Ta8Nb2Hg4C5 in R-3m, face: (1 0 13)
functional: r²SCAN
fraction of the equilibrium crystal shape covered by {1 0 13} faces: 21 %